First-principles data

We ran GAM on CaCuAl6 (space group P4/mmm) and found that its density of states within about 0.2 eV of the Fermi level is 0.232 states/eV per atom.
When intermetallic IrRh₂Zn (space group I4/mmm) is calculated with GGA-PBEsol, the bulk modulus is 267 GPa.
When intermetallic TaNbMo₃ (space group I4mm) is calculated with optB88-vdW (remark: doubtful: it includes the strain energy of another functional's geometry), the energy of formation is -0.2 eV/atom.
We ran LAK on silver indium sulfide (space group Pmn2₁) (remark: doubtful: it includes the strain energy of another functional's geometry) and found that its energy of formation is -0.6 eV/atom.